## bare Cu(111) surface, one impact of a neutral 50 eV Ar atom, 30° off-normal incidence, aimed along a line 0.44 Å from one top-layer Cu atom and 1.77 Å from another, substrate temperature 0 K
r²SCAN molecular dynamics results
remark: one trajectory, not a mean
outgoing kinetic energy of the scattered argon projectile: 13.74 eV
E$_f$/E$_i$ of the scattered Ar: 27.5 %
Ar reflection angle (from the surface normal): 50 degrees
scattering angle of reflected Ar relative to the incident direction: 102 degrees

## bare Mo(110), one impact of a neutral 50 eV Ar atom, incident along the normal, on a line that passes 1.56 Å from Mo at the top and 1.68 Å from Mo at the top, slab at 0 K
r²SCAN molecular dynamics results
remark: one trajectory, not a mean
outgoing kinetic energy of the scattered argon projectile: 6.58 eV
E$_f$/E$_i$ of the scattered Ar: 13.2 %
Ar reflection angle (from the surface normal): 5 degrees
scattering angle of reflected Ar relative to the incident direction: 175 degrees